Calculations on MgCu2-type BaPt2 with r²SCAN yield a density of 13.73 g cm⁻³, a mean distance to the closest neighbouring atom of 2.988 Å, a length of lattice vector a of 7.991 Å and a mean distance between the platinum site and the 6 closest atoms of 2.825 Å. Measurements on BaPt2 (Fd-3m) find a = 7.92 Å (C15 Cu2Mg type).

Calculations on MgHg2ZnS4 in R3m, rhombohedral with optB88-vdW yield a volume per atom of 24.0 Å^3/atom.

Calculations on Ag2ZnSiS4 in Pmn2_1, orthorhombic with r²SCAN yield a formation energy from the elements of -0.62 eV per atom.

Calculations on InGa4P2As3 in R3m, rhombohedral with r²SCAN yield a volume per atom of 22.8 Å^3/atom.

With LAK, we obtain for Sc4P3Se in I4/mmm, tetragonal a density of electronic states g(E) within roughly 0.2 eV on either side of the Fermi level of 0.235 states/eV per atom.

With optPBE-vdW, we obtain for MoRh in R-3m, rhombohedral a formation energy from the elements of -0.04 eV per atom.

Calculations on Pt2Zn2Si in P-3m1, trigonal with BLYP (remark: doubtful: it relaxed to a cell whose proportions differ from the given one's by over 8%) yield a formation energy from the elements of -0.46 eV per atom.

With HSE06, we obtain for Cs4TlI4Cl in I4, tetragonal (+0.8% [100] uniaxial strain) a unit-cell edge length c of 7.770 Å, a density of 3.885 g cm⁻³, a mean distance to the closest neighbouring atom of 3.461 Å, a shortest Tl–neighbor distance in the first coordination shell of 3.004 Å, a longest center-to-vertex distance in the Tl coordination polyhedron of 3.004 Å and an average transverse strain of -0.195 %.

Calculations on CsKSeS in P3m1, trigonal with PET-MAD-S 1.6 (machine-learned potential) yield a volume per atom of 37.8 Å^3/atom.

With r2SCAN+SOC, we obtain for Ta5MoCN5 in P3m1, trigonal a volume per atom of 10.8 Å^3/atom.

Calculations on Ni in Pm-3n, cubic with EAM (force field) (remark: without LO-TO splitting) yield a highest phonon wavenumber at q = 0 (without LO–TO splitting) of 471 1/cm.

Calculations on NaMgTlF4 in I4mm with r²SCAN yield a density of 5.154 g cm⁻³, a mean distance to the closest neighbouring atom of 2.124 Å, a length of lattice vector a of 3.926 Å, a unit-cell edge length c of 13.70 Å and a mean distance between the sodium site and the 9 closest atoms of 2.679 Å.

With HSE06, we obtain for MnNi5 in Cmmm, orthorhombic a net magnetization of 1.33 Bohr magnetons per atom.

With GGA-PBEsol, we obtain for ScHfSnN in P6_3mc, hexagonal an electron-phonon resistivity at 300 K of 17.7 micro-ohm cm.

With HSE06@PBE, we obtain for B3N2P in I-4m2 a theoretical lowest direct band-gap energy E_dir of 2.542 eV.

With PET-OMat-S (machine-learned potential), we obtain for SrZrRh2 in P4/mmm, tetragonal a formation energy from the elements of -0.56 eV per atom.

With r²SCAN, we obtain for Cu5Al in P-62m, hexagonal a volume per atom of 11.8 Å^3/atom.

With HSE06, we obtain for ZnMoN2 in P6_3/mmc, hexagonal a theoretical electronic band gap of 0.97 eV.

With HSE06, we obtain for K2NaLiSe2 in P-4m2, tetragonal a theoretical electronic band gap of 3.34 eV.

Calculations on ZrGaSe in P4/nmm, tetragonal with GGA-PBEsol yield a formation energy from the elements of -1.02 eV per atom.

Calculations on Mg2Si2PSbAs2 in C2, monoclinic ((001) plane strained biaxially by -1.5%) with vdW-DF3-opt1 yield a volume per atom of 23.7 Å^3/atom.

With SevenNet-l3i5 (machine-learned potential), we obtain for Ti2Ag3 in C2/m, monoclinic a lowest optical phonon frequency at Γ (imaginary shown as negative) of 109.2 1/cm.

Calculations on MgV2S6 in C2/m, monoclinic with MS0 (remark: doubtful: it includes the strain energy of another functional's geometry) yield a formation energy from the elements of -0.73 eV per atom.

With AM05, we obtain for Pd2Cu3In3 in P-62m (remark: doubtful: it includes the strain energy of another functional's geometry) a formation energy from the elements of -0.16 eV per atom.

Calculations on K2ThCu2S4 in C2/m, monoclinic with r²SCAN (remark: without LO-TO splitting) yield a highest phonon wavenumber at q = 0 (without LO–TO splitting) of 310 1/cm.

With vdW-DF-cx, we obtain for LaIrSn3 in I4mm, tetragonal a density of electronic states g(E) within roughly 0.2 eV on either side of the Fermi level of 0.349 states/eV per atom.

With HSE06, we obtain for Tl2Se in P-3m1, trigonal a volume per atom of 34.9 Å^3/atom.

Calculations on Ti2PtSi2 in Immm, orthorhombic with TM yield a formation energy from the elements of -0.93 eV per atom.

With MACE-MPA-0 (machine-learned potential), we obtain for Al5As2Sb3 in R-3m, rhombohedral an elastic constant C44 of 43.01 GPa, a Poisson's ratio from the Hill-averaged bulk and shear moduli of 0.296, an isotropic aggregate V_P of 4.429 km s⁻¹, a S-wave velocity of the polycrystalline material of 2.386 km s⁻¹ and a θ_D from the mean sound velocity of 285.4 K.

Calculations on ZnGa4P4S in R3m, rhombohedral ((11-20) plane strained biaxially by +1.5%) with GGA-PBEsol yield a volume per atom of 20.4 Å^3/atom.

With PET-OMat-S+D3(BJ) (machine-learned potential), we obtain for Ag2HfI6 in R-3 a lowest optical phonon frequency at Γ (imaginary shown as negative) of 15.58 1/cm.

Calculations on Rh3CuAl2 in P4/mmm, tetragonal with HSE06 yield a theoretical electronic band gap of 0.00 eV.